PET-OMat-S (machine-learned potential) predicts that monoclinic ordered Sn0.25Si0.125Ge0.625 [Cm] has an E_form of 0.08 eV/atom.
DFT-PBEsol gives monoclinic TaWZr2C4 [P2/m] (at the lattice parameters of TaWV2C4) an electron-phonon coupling constant λ of 0.469 and an electronic mean free path at T = 300 K of 8.443 nm.